DFT results

According to HSE06 ΔSCF on r²SCAN+rVV10 geometries, an O atom (in C2H6GaO; bonded to H and Ga; accepting an H bond from O) of the adsorbed product of the step O-GaEt2* + H2O → O-GaEt(OH)* + C2H6 (earlier: GaEt3 binds at O-H and loses Et as C2H6) on hydroxylated bixbyite In₂O₃(111) surface with 3.4 bridging OH groups per nm² (surface concentration Γ = 0.56 nm⁻²) (remark: its lab check passed, but had no case like this; the product may have lower forms) has a BE(O 1s) relative to E_vac of the surface prior to adsorption (single-line experimental calibration) of 535.98 eV and an O 1s relative binding energy (substrate line set to zero) of 2.16 eV.